## process AlH2F(g) + e⁻ → AlHF(g) + H⁺(g) + 2e⁻
B2GP-PLYP-D3(BJ)//ωB97X-D3(BJ) results
remark: not checked against measurements
thermochemical threshold E_th(0 K): 17.08 eV

## process SO2Br2(g) + e⁻ → SO2Br(g) + Br⁺(g) + 2e⁻
r2SCAN-D4//ωB97X-D3(BJ) results
remark: not checked against measurements
thermochemical threshold E_th(0 K): 13.65 eV

## Al7ScN8 in Cm, Ni interstitial, alloy with ordered site occupancies
DD-RSH-CAM results
nearest-neighbour distance d_NN of Ni (neighbour: N), charge +2: 1.99 angstrom
nearest-neighbour distance d_NN of Ni (neighbour: N), charge +1: 1.90 angstrom
nearest-neighbour distance d_NN of Ni (neighbour: N), charge 0: 1.89 angstrom
nearest-neighbour distance d_NN of Ni (neighbour: N), charge -1: 1.93 angstrom

## electron-impact ion-pair formation from gas-phase TaFCl3 giving TaFCl2⁺ and Cl⁻
ωB97M-V//ωB97X-D3(BJ) results
remark: not checked against measurements
thermochemical threshold E_th(0 K): 8.48 eV

## reaction Co(iPr-dad)2* → Co(iPr-dad)* + iPr-dad* on Al/Co-terminated CoAl(110), iPr-dad: 1,4-diisopropyl-1,4-diazabutadiene
r2SCAN+rVV10//rev-vdW-DF2 results
remark: the same calculation in rev-vdW-DF2 missed its lab check; the energy of spin polarization is rev-vdW-DF2's; may be off by tenths of an eV, from the treatment of spin; may be too high, as its change with spin is borrowed; DFT didn't follow the whole path; the slab's lower magnetic state isn't used
activation energy from the adsorbed reactant: 0.96 eV

## monoclinic HfO2 in P21/c, interstitial H next to interstitial H, net spin 1 μB at charge -1 and 0 μB at charge -2, in a metastable form at charge -2
HSE results
remark: one charge is never the lowest (negative U); the pair isn't bound at some charges; such values missed their lab check
lattice relaxation energy in charge state -1, starting from the relaxed structure of charge state -2: 2.51 eV
lattice relaxation energy in charge state -2, starting from the relaxed structure of charge state -1: 2.22 eV

## gas-phase reaction Ir(EtCp)(chd) → Ir(CH3)(chd) + cyclo[C(CH2)CHCHCHCH], chd: 1,3-cyclohexadiene
rev-vdW-DF2//PBE0-D3(BJ) results
remark: the same calculation in ωB97M-V missed its lab check on main-group barriers; the saddle lies below the separated products
enthalpy of activation at 298 K for a single step: 281.2 kJ mol⁻¹

## GaN, substitutional K on the Ga site, N↑ − N↓ equivalent to 0 μB at q = +2 and 1 μB at q = +1
r²SCAN results
remark: the spin is unsure; may be a broken-symmetry spin state; one charge would lose its carrier to a band; from an extrapolated curve; such barriers missed their lab check, and real ones can be far lower
ΔE_b for h⁺ capture (Marcus), initial charge state +1: 0.19 eV

## H-Si(111) surface with each top Si atom singly terminated, etch step (*Si)GeBr3 + HCl(g) → *SiH + GeBr3Cl(g) (HCl breaking the last Ge-Si back bond), 1.15 nm² surface cell
transition-state theory on RPBE//r2SCAN+rVV10 results
remark: r2SCAN+rVV10 missed its lab check on barriers
decadic logarithm of the barrier-crossing frequency per vacant site in s⁻¹ from the gas at 1 Torr and 25 °C: -39.0
decadic logarithm of the barrier-crossing frequency per vacant site in s⁻¹ from the gas at 1 Torr and 250 °C: -21.1
decadic logarithm of the barrier-crossing frequency per vacant site in s⁻¹ from the gas at 1 Torr and 600 °C: -11.3

## H-covered GaP(001)-2×2, reaction PH3(g) + H* → PH2* + H2(g) (exchange with a surface group; the molecule's H atom bonds to the surface group's H atom, and the rest of the molecule stays on the surface) at a surface P atom, one H on each dimer, 1.18 nm² cell
RPBE//r2SCAN+rVV10 results
remark: not checked against measurements
reactant adsorption energy (negative if bound): 0.17 eV
ΔE_rxn from the separated reactants to the separated products: 0.58 eV
energy of the adsorbed products relative to the separated reactants, before desorption: 0.58 eV
energy required to desorb the gaseous product: 0.00 eV

## reaction PtCl2(CO)2(g) + H2(g) → Pt(s) + 2 CO(g) + 2 HCl(g)
optB88-vdW//rev-vdW-DF2 results
remark: this method missed its lab check, putting depositions too far uphill
ZPE-uncorrected reaction energy (electronic energies only): 1.16 eV
thermodynamic driving force as ΔG of reaction at 200 °C, each gas at 1 bar: -0.28 eV
thermodynamic driving force as ΔG of reaction at 300 °C, each gas at 1 bar: -0.56 eV
thermodynamic driving force as ΔG of reaction at 400 °C, each gas at 1 bar: -0.83 eV

## decomposition of surface-bound MoO2Cl2 to surface-bound MoO2Cl and Cl on Mo(321) with 10.8 coadsorbed H atoms per nm², surface cell area 1.11 nm²
harmonic transition-state theory on optB88-vdW//rev-vdW-DF2 results
remark: the same calculation in rev-vdW-DF2 missed its lab check on clean surfaces' barriers; the layer rearranges into a higher form than its reference, and a lower one may exist; may be too fast, as any rise to the separated fragments isn't counted
log10(reaction probability per collision from the gas) at 300 °C, site blocking by the layer ignored: 0.0

## wurtzite AlN in P63mc, Ni on Al's site, net spin 3 μB at charge 0 and 2 μB at charge -1
r²SCAN results
remark: this method missed its lab check
(0/-1) defect level above the top of the valence band: 2.02 eV
(0/-1) defect level below the bottom of the conduction band: 2.89 eV

## elementary step N2H4* → NH2NH* + H* over Ru(0001) in the presence of 1.3 adsorbed PhEt molecules per nm², 1.59 nm² cell, PhEt: ethylbenzene
RPBE//rev-vdW-DF2 results
remark: any barrier to entering the layer is left out
transition-state energy relative to the gas-phase reactant: 0.70 eV

## neutral Ge atom interacting with a neutral Pt atom in vacuum, lowest-energy electronic solution found, vs. two non-interacting atoms
scalar-relativistic PBE0 results
remark: not checked against measurements
E_int at R = 0.35 Å: 8594.0 eV
E_int at R = 0.4 Å: 5877.6 eV
E_int at R = 0.45 Å: 4147.8 eV
E_int at R = 0.5 Å: 2972.8 eV
E_int at R = 0.6 Å: 1554.2 eV
E_int at R = 0.7 Å: 862.4 eV

## amorphous Al2O3 film on amorphous In3GaZn2O8, O atom (bonded to 3 Al at 1.77 to 1.97 Å; 2.8 Å from the defect's centre; 2.6 Å into the amorphous Al2O3 from the interface) at an O vacancy (charge 0; 4.2 Å into the amorphous Al2O3 from the interface) in a stack
r2SCAN ΔSCF on HSE06 geometries results
remark: atoms' shifts narrowly missed their lab check; one small model of the interface; includes this model's interface dipole
ΔBE(O 1s) vs. the interior mean of defect-free amorphous In3GaZn2O8: 1.02 eV

## zinc-blende BP, substitutional Hf on the B site, 1×10²⁰ cm⁻³ defects in the +1 charge state, Hf displaced from the lattice site on relaxation, without phonon–carrier scattering
r2SCAN + T-matrix and Boltzmann transport results
remark: this method missed its lab check on dopants that give free carriers
κ_L (300 K, defect mass perturbation only): 124 W/m·K
lattice thermal conductivity κ_L at 300 K including only the force-constant perturbation of the defect: 183 W/m·K

## bond cleavage in Ta(NH2)I3* yielding Ta(NH)I3* + H* on ε-TaN(10-11) terminated by N atoms
harmonic transition-state theory on r2SCAN+rVV10//rev-vdW-DF2 results
remark: the same calculation in rev-vdW-DF2 missed its lab check on barriers; the barrier may be far too high, as the path may not begin at the reactant's lowest pose; no saddle was found on the path; a reactant or product has no intact minimum; further bonds break past the saddle
lg(k_fwd/s⁻¹) at 200 °C: 6.6
lg(k_fwd/s⁻¹) at 300 °C: 7.8
lg(k_fwd/s⁻¹) at 400 °C: 8.7

## amorphous Ga2O3, Ga atom (neighbours O at 1.87, 1.89, 2.01 and 2.04 Å; H at 1.65 Å; nearest metal Ga at 2.79 Å; 1.65 Å from the defect) at an O vacancy holding one H (charge +1; as H on metal; the missing O was bonded to 3 Ga; nearest metals Ga at 1.8 Å, Ga at 2.0 Å, Ga at 2.9 Å, Ga at 3.0 Å and Ga at 3.4 Å)
r2SCAN ΔSCF results
remark: not checked against measurements; a learned potential made the glass; without the cell's charged background, about 0.2 eV higher per unit of positive charge
Ga 2p chemical shift in binding energy, referenced to the average of all Ga sites in the defect-free film: 0.06 eV

## a-InGaZnO4 (cooling rate 3 K/ps), Zn atom (neighbours O at 1.91, 1.93, 2.00 and 2.16 Å; H at 1.67 Å; nearest metal Zn at 2.81 Å; 1.67 Å from the defect) at interstitial H (charge 0; as H on metal; nearest metals Zn at 1.7 Å, Zn at 1.7 Å, Ga at 2.8 Å, In at 3.1 Å and In at 3.2 Å)
HSE06 on r2SCAN geometries results
remark: a learned potential made the glass; the structure isn't a minimum in HSE06; this form is never the stable one in HSE06
s-orbital spin population in the atom's PAW sphere: -0.015 electrons
n_p↑ − n_p↓ within the atomic PAW sphere: 0.002 electrons
spin-up minus spin-down d occupation in the atom's PAW sphere: 0.083 electrons

## (10-14) surface of NiCl2, reaction Ni(py)* + pyridine(g) → Ni(py)2* (py = pyridine) at a top Ni atom (originally bonded to 5 Cl), 1.44 nm² surface cell
rev-vdW-DF2//r2SCAN+rVV10 results
remark: not checked against measurements; its electronic state is in doubt
reaction energy of the ligand's uptake: -0.06 eV

## ZnMe2 adsorbed on bare CoSi2(111), ending in a Si-Co-Si trilayer, coverage 0.91 per nm², intact
r2SCAN+rVV10 results
remark: at best metastable, as a reacted form is lower in r2SCAN+rVV10
min. d(Zn–Si), adsorbate Zn to surface Si: 2.97 angstrom
largest change in zinc-carbon bond length on adsorption: 0.014 angstrom

## fluorite CaF2, Ca vacancy defect neighboring a F vacancy defect, most stable configuration of each charge state
r²SCAN results
remark: not checked against measurements
(-1/-2) defect level above the top of the valence band: 7.74 eV
dε(-1/-2)/dP, referenced to the VBM: 50 meV/GPa
pressure coefficient of E_C − ε(-1/-2): 17 meV/GPa

## [NbCl5(H2O)](aq), geometry: octahedral, multiplicity: 1
ωB97M-V/SMD//B3LYP-D4 with no outer waters results
IAO-derived charge on the niobium atom: 1.28 e
average IAO charge per Cl ligand: -0.30 e
IAO charge on the water ligand: 0.23 e
most positive H atomic charge (IAO): 0.456 e